Simulation summary

Within PBEsol, Cu3MoTi4 [P4mm] is found to have a density of states within about 0.2 eV of the Fermi level of 0.850 states/eV per atom, a shear modulus (Hill average) of 52.75 GPa, a Young's modulus (Hill average) of 141.7 GPa, an elastic constant C11 of 240.1 GPa, an elastic constant C12 of 85.84 GPa and an elastic constant C13 of 123.9 GPa. Pb3CdSe4 [C2/m] was studied in HSE06, where its lowest optical phonon at the zone centre (negative if imaginary) equals 44.56 cm⁻¹. Within PBEsol, AlB2N2P [I-4m2] is found to have a bulk modulus of 217 GPa. Zr2TiS2Se4 [C2/m] was studied in r2SCAN+D3(BJ), where its highest zone-centre vibration of the computed cell equals 316.8 cm⁻¹. Within r2SCAN, InAl2GaAsP3 [Pm] (remark: without LO-TO splitting) is found to have a highest zone-center phonon of 428 cm-1. AgRbSe [P63/mmc] was studied in PBEsol, where its shear modulus (Hill average) equals 17.48 GPa, its Young's modulus (Hill average) equals 44.38 GPa, its elastic constant C11 equals 80.41 GPa, its elastic constant C12 equals 39.34 GPa, its elastic constant C13 equals 13.17 GPa and its elastic constant C33 equals 34.63 GPa. Ba2O8IBr3 [C2] was studied in SevenNet-l3i5 (machine-learned potential) (remark: doubtful: the cell is unstable against strain in DFT), where its bulk modulus equals 16 GPa. Within PBEsol, Al2AgCo2 [C2/m] is found to have a lattice constant a of 4.734 Å, a lattice constant b of 2.728 Å, a lattice constant c of 10.44 Å, a density of 6.976 g/cm³, a mean distance to the nearest neighbour of 2.498 Å and a mean distance from Ag to its 12 nearest neighbours of 2.776 Å. Zr3Ti6CN2 [C2/m] was studied in LDA, where its density of states within about 0.4 eV of the Fermi level equals 0.716 states/eV per atom. SnHfSiGeO7 [P1] was studied in HSE06+BSE, where its refractive index at 589 nm with excitons equals 2.197. Within r2SCAN, YCu4In [F-43m] is found to have a volume of 15.4 Å³/atom. Li2BaSnO4 [I-42m] was studied in r2SCAN (remark: without LO-TO splitting), where its highest zone-center phonon equals 640 cm-1.